{"formula": "diffusion of the Al self-interstitial along the metastable form of the coincidence interface of IrAl(110) with O-terminated α-quartz SiO2(0001)", "case": "matched at 10:6 surface cells, rotated by 0°, SiO2 strained by 1.4% and -0.6%", "xc": "RPBE", "remark": "the same calculation in r2SCAN missed its lab check; an idealized interface; the clean interface may be only metastable", "defect segregation energy with respect to bulk IrAl (negative = bound) [eV]": -9.49}
{"formula": "diffusion of the Ir vacancy along the Σ5 (310)[001] symmetric tilt grain boundary in CsCl-type IrAl", "xc": "r²SCAN", "remark": "not checked against measurements", "defect segregation energy with respect to bulk IrAl (negative = bound) [eV]": 0.61}